First-principles data

- monoclinic InLaRb2Br6 in #14: r2SCAN+rVV10 volume 38.0 Å³/atom
- rhombohedral PuK3Cl6 in #148: r2SCAN+U electric field gradient (EFG) V_zz at potassium nuclei -0.65 ×10²¹ V/m², η of the EFG at K 0.14, abs(C_Q) for K 0.941 MHz, highest ν_NQR(K) 0.472 MHz
- orthorhombic RaSbO2Br in #63: r2SCAN + spin-orbit coupling SOC-corrected r2SCAN band gap 2.97 eV
- orthorhombic ZnCuCa in #44: DFT (r2SCAN) abs(C_Q) for Zn 5.21 MHz, highest ν_NQR(Zn) 1.54 MHz
- orthorhombic CuIr2Gd2 in #71: DFT (r2SCAN) imaginary part of the interband dielectric function at 0.5 eV 54, imaginary part of the interband dielectric function at 0.75 eV 40, imaginary part of the interband dielectric function at 1 eV 34, imaginary part of the interband dielectric function at 1.25 eV 21, imaginary part of the interband dielectric function at 1.5 eV 19, imaginary part of the interband dielectric function at 2 eV 17
- monoclinic Sr6TeSe5 in #12: hybrid DFT (HSE06) theoretical bandgap 2.88 eV
- ScFe4B in P6/mmm: DFT (r2SCAN) reflectivity for light of wavelength 450 nm 54 %, reflectivity for light of wavelength 550 nm 58 %, reflectivity for light of wavelength 633 nm 58 %, reflectivity for light of wavelength 650 nm 59 %
- rhombohedral ScLa3Ba3Te8 in #166: r2SCAN+rVV10 Sc–Te nearest-neighbor distance 3.03 Å, La–Te nearest-neighbor distance 3.23 Å, Ba–Te nearest-neighbor distance 3.41 Å